First-principles data

Calculations on a (111) slab of rubidium potassium indium fluoride Rb2KInF6 (Fm-3m) with r2SCAN meta-GGA (remark: perhaps lowered by a distortion) yield a surface energy σ of 0.3 J m⁻². Calculations on TiAlGe (Cmcm) with r2SCAN meta-GGA yield an E$_{form}$ of -0.4 eV/atom. With r2SCAN+U, we obtain for monoclinic BiCrFO$_{4}$ (P2$_{1}$/c, monoclinic) a B$_{0}$ of 64 GPa. With r2SCAN+rVV10, we obtain for monoclinic Pt$_{2}$Tm$_{5}$ (C2/c, monoclinic) (remark: 4f moments left out) a net magnetic moment μ of 0.0 Bohr magnetons per atom.